First-principles data

formula  system  functional  remark  log₁₀ of the forward rate constant k_f (s⁻¹) at 200 °C  log₁₀ of the forward rate constant k_f (s⁻¹) at 300 °C  log₁₀ of the forward rate constant k_f (s⁻¹) at 400 °C  log10 of the reverse rate constant in s⁻¹ at 300 °C, per site at unit coverages
reaction Al(N(CH3)3)* → Al* + N(CH3)3* on Rh(111) precovered with 11.9 AlF per nm²  cell cross-section 1.01 nm^2  harmonic transition-state theory on rev-vdW-DF2  this method missed its lab check on clean surfaces' barriers; the layer rearranges into a higher form than its reference, and a lower one may exist; the search may have missed a lower arrangement of the layer; only an estimate, as no saddle converged  10.4  11.0  11.4  10.9
TiCl₃(ads) → TiCl₂(ads) + Cl(ads) on Si-terminated C54-phase TiSi₂(111)  -  harmonic transition-state theory on RPBE//rev-vdW-DF2  the saddle has no imaginary mode on a rigid slab; an earlier saddle may be higher; the saddle is mainly another motion than the bond's breaking  7.7  8.5  9.0  10.0